DFT results

TASK on r2SCAN geometries gives InAlP2 (P-4m2) doped with magnesium to 3.4×10²⁰ cm⁻³ (3.12% of the aluminum sites) (ordered-alloy model without spin-orbit coupling, periodic arrangement of neutral dopant atoms, undoped bulk r2SCAN cell dimensions) (remark: not checked against measurements) a doping-induced valence band edge shift (aligned at the host cores) of 0.037 eV, a remaining spectral weight at the top of the valence band of 96 %, a Mg character of the VBM of 0.2 %, an EC(doped) − EC(undoped) with the host cores aligned of 0.023 eV, a spectral weight PKm(k) of the conduction band edge state of 99 % and a Mg-projected weight of the conduction-band edge of 0.1 %.

r²SCAN predicts that AlP (F-43m) with Te on 6.25% of the P sites (1.5×10²¹ cm⁻³) (periodic array of neutral dopants, at the undoped r2SCAN lattice, no spin-orbit coupling) (remark: not checked against measurements) has a doping-induced valence band edge shift (aligned at the host cores) of -0.072 eV, a remaining spectral weight at the top of the valence band of 99 %, a Te character of the VBM of 8.1 %, an EC(doped) − EC(undoped) with the host cores aligned of -0.101 eV, a spectral weight PKm(k) of the conduction band edge state of 99 % and a Te-projected weight of the conduction-band edge of 4.1 %.

LAK on r2SCAN geometries predicts that GaSb:Sn (F-43m, [Sn] = 1.1×10²¹ cm⁻³, 6.25% of the Ga sublattice) (neutral dopant repeated periodically, cell clamped at the dopant-free r2SCAN+rVV10 lattice, SO coupling ignored) (remark: not checked against measurements) has a doping-induced valence band edge shift (aligned at the host cores) of -0.065 eV, a remaining spectral weight at the top of the valence band of 99 %, a Sn character of the VBM of 1.6 %, an EC(doped) − EC(undoped) with the host cores aligned of -0.095 eV, a spectral weight PKm(k) of the conduction band edge state of 96 % and a Sn-projected weight of the conduction-band edge of 4.9 %.

TASK on r2SCAN geometries predicts that F-43m ZnSe containing 3.4×10²⁰ cm⁻³ of N_Se defects (1.56% of Se sites) (periodic charge-neutral doping, pristine r2SCAN lattice constants, SOC not included) (remark: not checked against measurements) has a doping-induced valence band edge shift (aligned at the host cores) of 0.014 eV, a remaining spectral weight at the top of the valence band of 97 %, a N character of the VBM of 2.2 %, an EC(doped) − EC(undoped) with the host cores aligned of -0.088 eV, a spectral weight PKm(k) of the conduction band edge state of 95 % and a N-projected weight of the conduction-band edge of 1.8 %.

LAK on r2SCAN geometries predicts that F-43m InAs containing 2.8×10²⁰ cm⁻³ of Ca_In defects (1.56% of In sites) (neutral dopant repeated periodically, cell clamped at the dopant-free r2SCAN+rVV10 lattice, SO coupling ignored) (remark: not checked against measurements) has a doping-induced valence band edge shift (aligned at the host cores) of 0.016 eV, a remaining spectral weight at the top of the valence band of 97 %, a Ca character of the VBM of 1.1 %, an EC(doped) − EC(undoped) with the host cores aligned of 0.054 eV, a spectral weight PKm(k) of the conduction band edge state of 96 % and a Ca-projected weight of the conduction-band edge of 0.1 %.

r²SCAN gives sulfur-doped P6₃mc InN with 1.39% substitution on the nitrogen sublattice (4.5×10²⁰ dopant atoms/cm³) (periodic charge-neutral doping, pristine r2SCAN lattice constants, SOC not included) (remark: not checked against measurements) a doping-induced valence band edge shift (aligned at the host cores) of -0.023 eV, a remaining spectral weight at the top of the valence band of 99 % and a S character of the VBM of 0.3 %.

TASK on r2SCAN geometries gives F-43m InSb containing 4.5×10²⁰ cm⁻³ of Hg_In defects (3.12% of In sites) (neutral dopant repeated periodically, cell clamped at the dopant-free r2SCAN+rVV10 lattice, SO coupling ignored) (remark: not checked against measurements) a doping-induced valence band edge shift (aligned at the host cores) of 0.093 eV, a remaining spectral weight at the top of the valence band of 97 %, a Hg character of the VBM of 2.0 %, an EC(doped) − EC(undoped) with the host cores aligned of 0.028 eV, a spectral weight PKm(k) of the conduction band edge state of 100 % and a Hg-projected weight of the conduction-band edge of 1.6 %.

TASK on r2SCAN geometries gives F-43m AlP containing 3.8×10²⁰ cm⁻³ of Te_P defects (1.56% of P sites) (periodic charge-neutral doping, pristine r2SCAN lattice constants, SOC not included) (remark: not checked against measurements) a doping-induced valence band edge shift (aligned at the host cores) of -0.020 eV, a remaining spectral weight at the top of the valence band of 99 %, a Te character of the VBM of 1.3 %, an EC(doped) − EC(undoped) with the host cores aligned of -0.055 eV, a spectral weight PKm(k) of the conduction band edge state of 99 % and a Te-projected weight of the conduction-band edge of 1.4 %.